Simulation summary

[HSE] Sn_In with added H near the a-HfO2/a-In3GaZn2O8 interface, 1.5 Å into the a-In3GaZn2O8 from interface 1 (remark: one site in one model; not checked against measurements): passivation reaction energy referenced to H2 molecules, with the Fermi level at mid-gap of amorphous In3GaZn2O8 (negative = exothermic) = -1.74 eV
[r²SCAN] a Si dangling bond (backed by three Si) with added H near the interface of HfO2/SiO2 on Si(001) (model 2), 0.8 Å into the Si from interface 1, the upper (001) face of Si against SiO2 (remark: one site in one model; a lower structure may be missing; the same calculation in HSE06 missed its lab check): passivation reaction energy ΔE_r (products minus reactants, H2 molecules as the atom reservoir, E_F at mid-gap of Si) = -1.13 eV
[HSE] undercoordinated Si site (three O neighbors, one dangling bond) to which H has been added near the boundary between SiO2 and the polar planes of 4H-SiC, 4.6 Å from interface 1 on the amorphous SiO2 side, Si-face (0001) 4H-SiC/SiO2 interface (remark: one site in one model; a lower structure may be missing; this method missed its lab check): ΔE_r for passivation at E_F = (E_c + E_v)/2 of 4H-SiC (atoms exchanged with H2 molecules, negative = exothermic) = -1.48 eV
[HISS] missing In atom with 3 H atoms added, near the boundary of amorphous Al2O3 on amorphous In3GaZn2O8, 2.3 Å into the a-In3GaZn2O8 from interface 1 (remark: one site in one model; the defect moves or rebonds away from this site; not checked against measurements): passivation reaction energy referenced to H2 molecules, with the Fermi level at mid-gap of amorphous In3GaZn2O8 (negative = exothermic) = -6.85 eV
[HISS] N dangling bond (backed by three Ga) with added H near the interface of SiO2 on the polar faces of GaN, in the GaN, 1.0 Å away from interface 2 with SiO2, nitrogen face (000-1) (remark: one site in one model; a lower structure may be missing; not checked against measurements): passivation reaction energy relative to H2 molecules, with the Fermi level at GaN midgap (negative if exothermic) = -2.69 eV
[HISS] Al on Ga's site with added H near the interface of amorphous Al2O3 on amorphous InGa3Zn2O8, 0.3 Å into the amorphous InGa3Zn2O8 from interface 1 (remark: one site in one model; not checked against measurements): passivation reaction energy referenced to H2 molecules, with the Fermi level at mid-gap of amorphous InGa3Zn2O8 (negative = exothermic) = -2.05 eV
[HISS] Si dangling bond (backed by three N) with added H near the interface of SiO2 on Si3N4, 2.0 Å into the a-Si3N4 from interface 1 (remark: one site in one model; a lower structure may be missing; not checked against measurements): passivation reaction energy referenced to H2 molecules, with the Fermi level at mid-gap of amorphous Si3N4 (negative = exothermic) = -1.92 eV
[HISS] a Si vacancy with added H near the interface of HfO2/SiO2 on Si0.75Ge0.25(001) strained to Si, 3.1 Å into the Si0.75Ge0.25 from interface 1, the upper (001) face of Si0.75Ge0.25 against SiO2 (remark: one site in one model; the defect moves or rebonds away from this site; an unsure charge correction; not checked against measurements): passivation reaction energy relative to H2 molecules, with the Fermi level at Si0.75Ge0.25 midgap (negative if exothermic) = -0.36 eV